Computed values

When aluminum-doped HfO₂ in the polar Pca2_1 phase, Al on 6.25% of cation sites with compensating V_O on 1.56% of O sites (Hf₃₀Al₂O₆₃ SQS (one configuration), (111) film strained biaxially by -2%, collective polarization reversal with role reversal of polar and spacer layers) is calculated with PBEsol (remark: not checked against measurements; the polar phase is strongly distorted), the energy of the reversed state relative to the start, with the dopants left in place is 13.0 meV per formula unit and the spontaneous polarization (half the charge switched along c) is 38.3 μC/cm².

When polar orthorhombic ZrO₂ with Ti substituting for 3.12% of the cations (stress-free boundary conditions, one quasirandom Zr₃₁TiO₆₄ simulation cell, whole-cell polarization switching that swaps polar and spacer layers) is calculated with PBEsol (remark: not checked against measurements), the energy of the reversed state relative to the start, with the dopants left in place is 0.0 meV per formula unit and the spontaneous polarization (half the charge switched along c) is 54.1 μC/cm².

When Y-doped wurtzite Al₀.₇₅Sc₀.₂₅N with Y on 8.33% of cation sites ((0001) film, -3% biaxial strain, Al₃₂Sc₁₂Y₄N₄₈ SQS cell, homogeneous polarization switching via the h-BN-like structure) is calculated with LDA (remark: not checked against measurements), the energy of the reversed state relative to the start, with the dopants left in place is 13.4 meV per formula unit.

When HfO₂:(Sc,Nb) in the polar Pca2₁ phase, on 3.12% and 3.12% of cation sites respectively (stress-free boundary conditions, one quasirandom Hf₃₀ScNbO₆₄ simulation cell, whole-cell polarization switching that swaps polar and spacer layers) is calculated with PBEsol (remark: not checked against measurements), the energy of the reversed state relative to the start, with the dopants left in place is -0.1 meV per formula unit and the spontaneous polarization (half the charge switched along c) is 54.5 μC/cm².

When lutetium-doped HfO₂ in the polar Pca2_1 phase, Lu on 6.25% of cation sites with compensating V_O on 1.56% of O sites (stress-free boundary conditions, one quasirandom Hf₃₀Lu₂O₆₃ simulation cell, whole-cell polarization switching that swaps polar and spacer layers) is calculated with r2SCAN (remark: not checked against measurements), the energy of the reversed state relative to the start, with the dopants left in place is 13.3 meV per formula unit and the spontaneous polarization (half the charge switched along c) is 48.1 μC/cm².

We ran r²SCAN+rVV10 on ZrO₂:(La,Ta) in the polar Pca2₁ phase, on 6.25% and 6.25% of cation sites respectively (σ = 0, Zr₂₈La₂Ta₂O₆₄ SQS (one configuration), homogeneous P reversal through P4_2/nmc) (remark: not checked against measurements) and found that its energy of the reversed state relative to the start, with the dopants left in place is -6.3 meV per formula unit and its spontaneous polarization (half the charge switched along c) is 51.3 μC/cm².

When Hf₀.₅Zr₀.₅O₂:(Y,Ta) in the polar Pca2₁ phase, on 3.12% and 3.12% of cation sites respectively (stress-free boundary conditions, one quasirandom Hf₁₅Zr₁₅YTaO₆₄ simulation cell, whole-cell polarization switching that swaps polar and spacer layers) is calculated with r²SCAN+rVV10 (remark: not checked against measurements), the energy of the reversed state relative to the start, with the dopants left in place is -0.1 meV per formula unit and the spontaneous polarization (half the charge switched along c) is 53.3 μC/cm².

When polar orthorhombic ZrO₂ with Ti substituting for 6.25% of the cations ((001) epitaxial film, biaxial strain of -2%, alloy modelled by one Zr₃₀Ti₂O₆₄ SQS, spatially uniform switching by oxygen transit through the metal planes, via Pbcm) is calculated with LDA (remark: not checked against measurements), the energy of the reversed state relative to the start, with the dopants left in place is 0.2 meV per formula unit and the spontaneous polarization (half the charge switched along c) is 65.3 μC/cm².

When polar o-phase HfO₂ (Pca2_1) doped with Sc on 6.25% of cation sites, with 1.56% of the O sites vacant for charge compensation and a further 3.12% vacant uncompensated (stress-free boundary conditions, one quasirandom Hf₃₀Sc₂O₆₁ simulation cell, whole-cell polarization switching that swaps polar and spacer layers) is calculated with LDA (remark: not checked against measurements), the energy of the reversed state relative to the start, with the dopants left in place is 19.5 meV per formula unit and the spontaneous polarization (half the charge switched along c) is 56.3 μC/cm².

We ran r²SCAN+rVV10 on magnesium-doped HfO₂ in the polar Pca2_1 phase, Mg on 3.12% of cation sites with compensating V_O on 1.56% of O sites (Hf₃₁MgO₆₃ SQS (one configuration), (111) film strained biaxially by +2%, collective polarization reversal with role reversal of polar and spacer layers) (remark: not checked against measurements) and found that its energy of the reversed state relative to the start, with the dopants left in place is 11.5 meV per formula unit, its spontaneous polarization (half the charge switched along c) is 45.8 μC/cm² and its spontaneous polarization (normal to the film) is 26.1 μC/cm².

We ran PBEsol on samarium-doped HfO₂ in the polar Pca2_1 phase, Sm on 6.25% of cation sites with compensating V_O on 1.56% of O sites (stress-free boundary conditions, one quasirandom Hf₃₀Sm₂O₆₃ simulation cell, whole-cell polarization switching that swaps polar and spacer layers) (remark: not checked against measurements) and found that its energy of the reversed state relative to the start, with the dopants left in place is 20.2 meV per formula unit and its spontaneous polarization (half the charge switched along c) is 48.5 μC/cm².

When Ga,F-codoped polar orthorhombic ZrO₂ (Pca2₁) with Ga on 3.12% of cation sites and F on 1.56% of anion sites (stress-free boundary conditions, one quasirandom Zr₃₁GaO₆₃F simulation cell, whole-cell polarization switching that swaps polar and spacer layers) is calculated with PBEsol (remark: not checked against measurements), the energy of the reversed state relative to the start, with the dopants left in place is 15.7 meV per formula unit and the spontaneous polarization (half the charge switched along c) is 51.0 μC/cm².

When calcium-doped ZrO₂ in the polar Pca2_1 phase, Ca on 3.12% of cation sites with compensating V_O on 1.56% of O sites (Zr₃₁CaO₆₃ SQS (one configuration), (001) film strained biaxially by +2%, collective polarization reversal with role reversal of polar and spacer layers) is calculated with r²SCAN+rVV10 (remark: not checked against measurements), the energy of the reversed state relative to the start, with the dopants left in place is 11.2 meV per formula unit and the spontaneous polarization (half the charge switched along c) is 41.8 μC/cm².

When polar orthorhombic (space group No. 29, Pca2_1) Hf₀.₅Zr₀.₅O₂ containing V on 12.5% of cation sites and compensating cation-site vacancies on 3.12% of cation sites (stress-free boundary conditions, one quasirandom Zr₁₄Hf₁₃V₄O₆₄ simulation cell, whole-cell polarization switching that swaps polar and spacer layers) is calculated with LDA (remark: not checked against measurements), the energy of the reversed state relative to the start, with the dopants left in place is 28.9 meV per formula unit and the spontaneous polarization (half the charge switched along c) is 49.1 μC/cm².

We ran LDA on Hf₀.₅Zr₀.₅O₂ in the polar orthorhombic Pca2_1 structure with Gd replacing 3.12% and Ga replacing 3.12% of the cations, charge-balanced by vacancies on 1.56% of the O sites (σ = 0, Hf₁₅Zr₁₅GdGaO₆₃ SQS (one configuration), homogeneous P reversal through P4_2/nmc) (remark: not checked against measurements) and found that its energy of the reversed state relative to the start, with the dopants left in place is 21.6 meV per formula unit and its spontaneous polarization (half the charge switched along c) is 49.6 μC/cm².

We ran PBEsol on Zn-Ti co-doped wurtzite Al₀.₆₇Sc₀.₃₃N with 4.17% Zn and 4.17% Ti on the cation sites (fully relaxed, one Al₂₈Sc₁₆Ti₂Zn₂N₄₈ SQS, uniform switching through the layered hexagonal (P6_3/mmc) structure) (remark: not checked against measurements) and found that its energy of the reversed state relative to the start, with the dopants left in place is 6.9 meV per formula unit and its spontaneous polarization (half the charge switched along c) is 105.5 μC/cm².